Calculated properties

triclinic In₂CrF₅ (P1̄) / r2SCAN+U / in-plane effective mass of holes: 0.54 m_0 / mdh*: 0.51 m_0 / effective density of states at the valence band edge at 300 K: 9.1e+18 cm^-3 / spacing between the uppermost valence band and the next one of like spin: 1.68 eV / energy separation between the spin-up and spin-down valence-band maxima: 0.19 eV
monoclinic C₁₆H₉N₃O₂S₂ (P2₁) / r2SCAN+rVV10 / conduction-band effective mass: 7.00 m_0
trigonal RbPbScCl₆ (P3̄1c) / r2SCAN+rVV10 / average Bader charge of Rb: 0.88 e / average Bader charge of Pb: 1.35 e / average Bader charge of Sc: 2.03 e / average Bader charge of Cl: -0.71 e
monoclinic VSF₃ (P2₁/c) / r2SCAN+U / C11: 54.8 GPa / C12: 40.4 GPa / C13: 34.8 GPa / C22: 67.6 GPa / C23: 25.3 GPa / C33: 70.4 GPa
cubic La₃SnN (Pm3̄m) / r2SCAN+rVV10 / atomic volume: 26.4 A^3/atom
RuZn2 (I41/amd) / r2SCAN meta-GGA / Fermi-level DOS projected onto Ru 4d orbitals (per eV per Ru atom): 0.73 / Fermi-level DOS projected onto Zn 3d orbitals (per eV per Zn atom): 0.011
monoclinic C₇H₁₃IO₅ (C2) / r2SCAN+rVV10 / shortest H–O distance: 0.98 Å / shortest C–H distance: 1.08 Å / nearest-neighbour C–C distance: 1.33 Å / shortest C–O distance: 1.41 Å / shortest C–I distance: 2.11 Å
monoclinic C₇H₁₃BCl₃NTi (P2₁) / r2SCAN+rVV10 / average Bader charge of N: -1.57 e / average Bader charge of H: 0.04 e / average Bader charge of Ti: 1.92 e / average Bader charge of B: 2.05 e / average Bader charge of C: -0.17 e / average Bader charge of Cl: -0.59 e
NaFeS2 (C2/m) / r2SCAN+rVV10 / EFG Vzz (Na): -0.82 ×10²¹ V/m² / EFG asymmetry (Na): 0.21 / magnitude of the Na quadrupole coupling constant: 2.07 MHz / highest NQR transition frequency for Na: 1.04 MHz / EFG Vzz (Fe): -2.34 ×10²¹ V/m² / EFG asymmetry (Fe): 0.34
MnCo4Ga3 (R-3m) / r2SCAN meta-GGA / Mn 3d orbital occupancy per atom: 5.7 / band center ε_3d − EF of occupied Mn states: -2.40 eV / Co 3d orbital occupancy per atom: 8.0 / band center ε_3d − EF of occupied Co states: -1.86 eV / Ga 4s orbital occupancy per atom: 1.1 / band center ε_4s − EF of occupied Ga states: -7.59 eV
trigonal PbInCrCl₆ (P312) / r2SCAN+U+rVV10 / formation enthalpy: -1.24 eV per atom
Cu2Br3Cl (C2/m) / r2SCAN+U+rVV10 / max. atomic-sphere spin moment ms: 0.52 Bohr magnetons